Calculated properties

With r2SCAN meta-GGA, we obtain for KBa4B3N6 (Im-3m) a density ρ of 4.49 g/cm3, a formation energy with respect to competing phases of -20 meV atom⁻¹ and a cohesive energy per atom of 5.17 eV/atom.